First-principles data

[GGA-PBEsol] α-cristobalite SiO2(101) slab bearing 4.9 single silanols (≡Si-OH) per square nanometer of surface, band of the C-H stretch of CH3 bonded to N (one mode per cell) at the reacting site after the step Hf-O-H* + SiH(NMe2)3 → Hf-O-SiH(NMe2)2* + HNMe2 (earlier: HfCl4 binds at O-H and loses Cl as HCl, then H2O replaces the grafted group's Cl with OH, releasing HCl (three times)), cell covering 1.6 square nanometres (remark: not checked against measurements; the product may have lower forms): surface-normal component of the infrared intensity per cell = 1.1 km/mol